DFT results

When PtNiGeSi (P21) (+1% biaxial strain in the (100) plane) is calculated with PET-OMat-S (machine-learned potential), the mean atomic volume is 14.5 A^3/atom.
When BaSrTa2O6 (Fm-3m) is calculated with DFT-PBEsol, the calculated bandgap is 0.00 eV.
We ran HSE06@PBE on a two-dimensional crystal of BiSbTe3 (uniaxial ΔL/L0 = +0.75% along the in-plane direction orthogonal to a shortest lattice vector) and found that its calculated bandgap is 1.16 eV.
We ran DFT (r2SCAN) on A7 elemental antimony (under uniaxial strain of -2.25% in the [1-100] direction, other dimensions fixed) and found that its strain energy per atom is 5.194 meV/atom and its stress along the uniaxial loading direction (positive for tension) is -2.254 GPa.